{"formula": "RbLiPuCl5", "sg": "C2/c", "xc": "r2SCAN+rVV10", "distance to the next valence band of its spin [eV]": 0.00, "distance to the valence top of the other spin [eV]": 2.51}
{"formula": "CuSeO3", "sg": "P21/c", "xc": "r2SCAN+rVV10", "distance to the next valence band of its spin [eV]": 0.00}
{"formula": "Na3Ca2NpSe6", "sg": "C2/m", "xc": "r2SCAN+rVV10", "distance to the next valence band of its spin [eV]": 0.02}
{"formula": "BaRuF6", "sg": "R-3m", "xc": "DFT-r2SCAN", "distance to the next valence band of its spin [eV]": 0.72}
{"formula": "RaFeCl4", "sg": "I4_122", "xc": "r2SCAN+U+rVV10", "distance to the next valence band of its spin [eV]": 1.18}
{"formula": "Ba2AlV2F11", "sg": "P3_2", "xc": "r2SCAN+U", "distance to the next valence band of its spin [eV]": 0.00, "distance to the valence top of the other spin [eV]": 0.27}
{"formula": "Ba2N2Te", "sg": "C2/c", "xc": "r2SCAN+rVV10", "distance to the next valence band of its spin [eV]": 0.06}
{"formula": "CsCm2Ti2NbO10", "sg": "Cm", "xc": "DFT-r2SCAN", "distance to the next valence band of its spin [eV]": 0.00}
{"formula": "CsTl2WCl8", "sg": "P2/m", "xc": "r2SCAN+U+rVV10", "distance to the next valence band of its spin [eV]": 0.14}
{"formula": "CuPtO2", "sg": "Pmna", "xc": "DFT-r2SCAN", "distance to the next valence band of its spin [eV]": 0.00}
{"formula": "RbZn2NpBr8", "sg": "R-3", "xc": "r2SCAN+rVV10", "distance to the next valence band of its spin [eV]": 0.07, "distance to the valence top of the other spin [eV]": 0.93}
{"formula": "RbNpH2Cl8", "sg": "P-1", "xc": "r2SCAN+rVV10", "distance to the next valence band of its spin [eV]": 0.35}